Simulation summary

hybrid DFT (HSE06) gives WNiLa<sub>3</sub>O<sub>6</sub>S<sub>3</sub> [P6<sub>3</sub>/m, #176] a calculated band gap of 0.60 eV. DFT (r2SCAN) predicts that GaCoFeHf [F-43m, #216] has a states at Fermi level with spin-orbit coupling of 0.47 per eV per atom. r²SCAN+rVV10 gives La<sub>2</sub>N [R-3m, #166] a mean Bader charge (La) of 0.92 e and a mean Bader charge (N) of -1.83 e. r²SCAN+rVV10 predicts that Fd-3m C(110)/P-4m2 CdZnTe<sub>2</sub>(100) [zincblende (110)] has a work of separation of 1.15 J/m² and an interface dipole of 1.13 eV. r²SCAN+rVV10 shifted to the HSE06 gap predicts that Bi<sub>2</sub>PtKCs [Pmma, #51] has a calculated onset above band gap of 0.13 eV and an onset of direct absorption at 10 per μm of 1.14 eV. r²SCAN with spin–orbit coupling gives cubic double perovskite FeCoLa<sub>2</sub>O<sub>6</sub> an orbital moments (spins along [1 1 −1], Fe) of 0.019 μB and an orbital moments (spins along [1 −1 0], Fe) of 0.019 μB. r²SCAN with spin–orbit coupling gives Sn<sub>4</sub>CoMg [P4/mmm, #123] an orbital moments (spins along c, Co) of 0.070 μB and an orbital moments (spins along a, Co) of 0.077 μB. DFT (r2SCAN) predicts that In<sub>2</sub>Ir<sub>2</sub>Mg<sub>3</sub> [R-3m, #166] has a field gradient Vzz (Ir) of 8.01 ×10²¹ V/m², a field gradient's asymmetry (Ir) of 0.00, a quadrupole coupling size (Ir) of 158 MHz and a highest NQR line (Ir) of 79.1 MHz. r²SCAN with spin–orbit coupling gives Eu<sub>2</sub>H<sub>3</sub>I [P-3m1, #164] an orbital moments (spins along c, Eu) of -0.038 μB, an orbital moments (spins along c, I) of 0.003 μB and an orbital moments (spins along a, I) of 0.003 μB. DFT (r2SCAN) gives Na<sub>2</sub>HPO<sub>4</sub>·H<sub>2</sub>O [P-1, #2] (at 300 K) a lattice thermal conductivity (c) of 1.8 W/(m K). DFT (r2SCAN) gives the Mössbauer hyperfine parameters of 197Au in Zn<sub>4</sub>AuCu [C2/m, #12] a quadrupole splitting (Au) of 1.77 mm/s, a field gradient Vzz (Au) of 16.5 ×10²¹ V/m² and a field gradient's asymmetry (Au) of 0.28. r²SCAN with spin–orbit coupling predicts that CuPdRhV [P4mm, #99] has a magnetic anisotropy constant of 1.50 MJ/m³ and a magnetic anisotropy energy of 0.51 meV per magnetic atom. DD-RSH-CAM gives Nb at the Hf position (Nb<sub>Hf</sub>) in HfCu<sub>2</sub>Se<sub>3</sub> [C2/m, #12] a transition level above valence band (+1/0) of 0.45 eV, a transition level below conduction band (+1/0) of 1.01 eV, a transition level above valence band (0/-1) of 1.40 eV and a transition level below conduction band (0/-1) of 0.07 eV. r²SCAN with HSE06 band edges gives a native N interstitial (N<sub>i</sub>) in β-tantalum oxynitride (remark: further charges may be stable) a transition level below conduction band (-1/-3) of 0.24 eV. r²SCAN+rVV10 with HSE06 band edges predicts that a bilayer with BiBrTe on top of HfSe<sub>2</sub> (remark: this method failed a lab check: barrier for holes) has a hole barrier from the lower sheet into the upper of -0.008 eV. DFT (r2SCAN) predicts that In<sub>3</sub>IrSc<sub>3</sub>Ge<sub>2</sub> [P-62m, #189] has a quadrupole coupling size (Ir) of 84.8 MHz and a highest NQR line (Ir) of 42.4 MHz. r²SCAN+U+rVV10 shifted to the HSE06 gap predicts that LiTi2Cl6 [C2/m] has a refractive index at 589 nm of 1.55. r²SCAN+rVV10 gives OsY<sub>6</sub>Cl<sub>10</sub> [P-1, #2] an energy above hull of 34 meV/atom, a cohesive energy of 5.00 eV/atom, a density of 3.86 g/cm³ and a formation energy with spin-orbit coupling of -2.189 eV/atom. DFT (r2SCAN) predicts that In<sub>2</sub>ZnIr<sub>2</sub>NiZr<sub>3</sub> [Amm2, #38] has a quadrupole coupling size (Ir) of 690 MHz and a highest NQR line (Ir) of 348 MHz. r²SCAN with HSE06 band edges predicts that vanadium at the Ga position in Ga<sub>5</sub>Bi<sub>3</sub>O<sub>12</sub> [Ia-3d, #230] (site 24d at 0.38 0 0.25, in the growth that favours it most) (remark: further charges may be stable) has a formation energy with Fermi level in mid gap of 0.99 eV. r²SCAN+rVV10 predicts that the B-terminated NbB<sub>2</sub>(0001) (aluminium diboride type)–Cd(0001) interface has a work of adhesion (at most twice the metal's surface energy) of 1.04 J/m². DFT (r2SCAN) predicts that Ga<sub>2</sub>Au<sub>2</sub>MgY [P-3m1, #164] has a highest NQR line (Au) of 149 MHz. DD-RSH-CAM gives Cl at the O position (Cl<sub>O</sub>) in orthorhombic perovskite barium titanium oxide (site 4e at 0.5 0.24 0.27) (remark: further charges may be stable; By its imaginary polar vibration the perfect crystal would distort at 0 K, and these numbers are for the undistorted form) a transition level below conduction band (+1/0) of 1.20 eV. r²SCAN with spin–orbit coupling predicts that SbTe [P-3m1] (remark: The undoped crystal's own electrons and holes change the coefficient by 10 μV/K or more up to 10¹⁹ per cm³ at 300 K, up to 10²⁰ at 600 K and up to 10²⁰ at 900 K, and the second set's often at heavier doping and lower temperature too. Those values hang on the overlap, and on giving electrons and holes the same relaxation time. r2SCAN can close a real gap. HSE06 gives these bands no gap) has a undoped conductivity over relaxation time (c, 300 K) of 2.6 ×10¹⁸ per Ω m s, a undoped conductivity over relaxation time (c, 600 K) of 3.1 ×10¹⁸ per Ω m s and a undoped conductivity over relaxation time (c, 900 K) of 4.8 ×10¹⁸ per Ω m s. r²SCAN with HSE06 band edges gives a Mn interstitial (Mn<sub>i</sub>) in zirconium oxide [Pca2<sub>1</sub>, #29] (in the growth that favours it most) a formation energy with Fermi level in mid gap of 2.29 eV. r²SCAN+rVV10 predicts that Cd<sub>2</sub>MgTe<sub>3</sub> [Cc, #9] has a rms displacement along one axis at 298 K (Mg) of 0.145 Å, a rms displacement along one axis at 298 K (Cd) of 0.155 Å and a rms displacement along one axis at 298 K (Te) of 0.133 Å. DFT (r2SCAN) predicts that Pt5SiSb [P4/mmm] has a field gradient Vzz (Si) of 0.34 ×10²¹ V/m². r²SCAN+rVV10 gives In<sub>2</sub>HgRb<sub>2</sub>I<sub>6</sub> [P-1, #2] a field gradient Vzz (Hg) of -62.4 ×10²¹ V/m² and a field gradient's asymmetry (Hg) of 0.09. r²SCAN+rVV10 predicts that Np<sub>2</sub>OF<sub>8</sub> [Immm, #71] has an electrons per atom (filled shells, F 2p) of 5.3 and a band centre from the valence band top (filled shells, F 2p) of -4.03 eV. r²SCAN+rVV10 gives SnO monolayer in contact with 1T-TaSe<sub>2</sub> a change of vacuum level on adding the sheet of -0.307 eV. r²SCAN+rVV10 with HSE06 band edges gives P-43m Cu<sub>3</sub>TaS<sub>4</sub>(110) on top of Pnna BiTaO<sub>4</sub>(010) (remark: this method missed its lab check) a conduction offset (film less substrate) of 0.54 eV. DFT (r2SCAN) gives the Mössbauer hyperfine parameters of 193Ir in Al<sub>3</sub>Pt<sub>2</sub>IrZr<sub>3</sub> [P-62m, #189] a quadrupole splitting (Ir) of -2.10 mm/s, a field gradient Vzz (Ir) of -13.6 ×10²¹ V/m² and a field gradient's asymmetry (Ir) of 0.00.